{"compound": "Zr3TiSeTe7", "space_group": "P3m1", "system": "I substituting for Te (site 6 of 7), 1 in 21", "method": "r2SCAN+rVV10", "density of states within about 0.4 eV of the Fermi energy [states/eV per atom]": 0.410}
{"compound": "Sr5Pd2Sn", "space_group": "Fmmm, no. 69", "method": "hybrid DFT (HSE06)", "density of states within about 0.4 eV of the Fermi energy [states/eV per atom]": 0.490}
{"compound": "Sc2HfRu3", "space_group": "P-3m1", "method": "r2SCAN+rVV10", "density of states within about 0.4 eV of the Fermi energy [states/eV per atom]": 0.610}
{"compound": "TaNb3Co2Si4", "space_group": "C2, no. 5", "method": "DFT (r2SCAN)", "density of states within about 0.4 eV of the Fermi energy [states/eV per atom]": 0.578, "isotropic shear modulus μ (Hill approximation) [GPa]": 141.0, "VRH-averaged elastic modulus E [GPa]": 350.3, "mixing energy relative to Nb2CoSi2 and Ta2CoSi2 in the Immm structure [meV/atom]": -0.826, "Poisson's ratio (Hill)": 0.242, "polycrystalline P-wave velocity [km s⁻¹]": 7.111}
{"compound": "LaMnOTe2", "space_group": "C2/m, no. 12", "system": "iodine on the tellurium site (3-fold site), 1 in 12", "method": "r2SCAN+rVV10", "remark": "not the ground state", "density of states within about 0.4 eV of the Fermi energy [states/eV per atom]": 0.214, "net μ_spin per cell [μ_B]": 25.67, "maximum local spin moment [μ_B]": 4.177}
{"compound": "Si3C", "space_group": "P-3m1, no. 164", "method": "DFT (r2SCAN)", "density of states within about 0.4 eV of the Fermi energy [states/eV per atom]": 0.164}
{"compound": "Hf2NbAg", "space_group": "P4/mmm, no. 123", "system": "neutral hafnium vacancy, 32-atom cell", "method": "HSEsol", "density of states within about 0.4 eV of the Fermi energy [states/eV per atom]": 0.798}
{"compound": "Pd4Ag5Sn3", "space_group": "P3m1, no. 156", "method": "DFT-PBEsol", "density of states within about 0.4 eV of the Fermi energy [states/eV per atom]": 0.377}
{"compound": "Ti3Nb2CN4", "space_group": "I4mm, no. 107", "method": "r2SCAN+SOC", "density of states within about 0.4 eV of the Fermi energy [states/eV per atom]": 0.390}
{"compound": "ZrCuGe", "space_group": "P4/nmm", "system": "Ag substituting for Cu, 1 in 8", "method": "hybrid DFT (HSE06)", "density of states within about 0.4 eV of the Fermi energy [states/eV per atom]": 0.314}
{"compound": "RuRh7Pt4", "space_group": "P-3m1, no. 164", "method": "rev-vdW-DF2", "density of states within about 0.4 eV of the Fermi energy [states/eV per atom]": 1.418}
{"compound": "Ti2Ru4Ni2Al3Si", "space_group": "I4mm, no. 107", "method": "BEEF-vdW", "density of states within about 0.4 eV of the Fermi energy [states/eV per atom]": 0.391}
{"compound": "Mg5Y6Bi", "space_group": "Immm, no. 71", "system": "neutral yttrium vacancy (next to 2 Bi, 6 Mg and 6 Y), 24-atom cell", "method": "hybrid DFT (HSE06)", "density of states within about 0.4 eV of the Fermi energy [states/eV per atom]": 0.679}
{"compound": "La3GaO", "space_group": "R-3m", "method": "HSE12", "density of states within about 0.4 eV of the Fermi energy [states/eV per atom]": 0.464}
{"compound": "hexagonal Ni3Sn", "system": "beryllium on the tin site, 1 in 6", "method": "hybrid DFT (HSE06)", "density of states within about 0.4 eV of the Fermi energy [states/eV per atom]": 0.464}
{"compound": "CsPdF6", "space_group": "R-3m, no. 166", "system": "copper on the palladium site, 1 in 8", "method": "DFT-PBEsol", "density of states within about 0.4 eV of the Fermi energy [states/eV per atom]": 0.732, "spin polarization P close to the Fermi level [%]": -28.73, "net μ_spin per cell [μ_B]": 6.996, "maximum local spin moment [μ_B]": 0.403}
{"compound": "TiCu2(010)", "space_group": "Cmcm, no. 63", "system": "6.8 Å film", "method": "DFT (r2SCAN)", "density of states within about 0.4 eV of the Fermi energy [states/eV per atom]": 0.676}
{"compound": "Y3Zn4Al7", "space_group": "P-1, no. 2", "system": "neutral antisite yttrium on the aluminum sublattice (next to 5 Al, 2 Y and 3 Zn), 28-atom cell", "method": "DFT (LDA)", "density of states within about 0.4 eV of the Fermi energy [states/eV per atom]": 0.404}
{"compound": "CeCr2CSi2", "space_group": "P4/mmm, no. 123", "system": "neutral antisite carbon on the silicon sublattice, 24-atom cell", "method": "v2-sregTM", "density of states within about 0.4 eV of the Fermi energy [states/eV per atom]": 1.167}
{"compound": "La6BiSb3Te2", "space_group": "P-1, no. 2", "system": "neutral lanthanum vacancy (next to 3 Sb and 3 Te), 36-atom cell", "method": "r2SCAN+SOC", "density of states within about 0.4 eV of the Fermi energy [states/eV per atom]": 0.292}
{"compound": "Hf2TaTe6", "space_group": "C2/m, no. 12", "method": "rVV10", "density of states within about 0.4 eV of the Fermi energy [states/eV per atom]": 0.476}
{"compound": "Ge5Si9C2", "space_group": "Pmm2", "method": "BEEF-vdW", "density of states within about 0.4 eV of the Fermi energy [states/eV per atom]": 0.037}
{"compound": "MnAuCu6", "space_group": "P-6m2, no. 187", "system": "neutral antisite manganese on the copper sublattice (site 1 of 2), 24-atom cell", "method": "WC", "remark": "not the ground state", "density of states within about 0.4 eV of the Fermi energy [states/eV per atom]": 0.459, "spin polarization P close to the Fermi level [%]": -30.24, "net μ_spin per cell [μ_B]": 15.81, "maximum local spin moment [μ_B]": 3.750}
{"compound": "Sn7Ge3Si4", "space_group": "Cm, no. 8", "method": "DFT-PBEsol", "density of states within about 0.4 eV of the Fermi energy [states/eV per atom]": 0.198}